Simulation summary

When a substitutional Mo impurity at the Al site (MoAl) in wurtzite AlN (charge +1, spin 1, about C3v symmetry, nucleus: Al with 4 N at 1.89 to 1.91 Å, 3.22 Å from the atom with the most spin, mean of 3 alike) is calculated with hybrid DFT (HSE06), the quadrupole coupling constant C_Q(²⁷Al) is 1.92 MHz, the quadrupolar asymmetry parameter η_Q is 0.73, the Voronoi atomic spin population ρ is 0.010 electrons, the integrated s spin density inside the atomic PAW sphere is 0.002 electrons, the integrated p spin density inside the atomic PAW sphere is 0.004 electrons and the integrated d spin density inside the atomic PAW sphere is 0.001 electrons.
We ran DD-PBE0 on HSE06 geometries on a substitutional Be impurity at the Al site (BeAl) in alpha-Al2O3 (R-3c, no. 167) (charge 0, spin 1/2, about C1 symmetry, nucleus: Al with 6 O at 1.86 to 2.00 Å, 2.0 Å from the atom with the most spin) and found that its quadrupole coupling constant C_Q(²⁷Al) is 4.28 MHz and its Voronoi atomic spin population ρ is -0.006 electrons.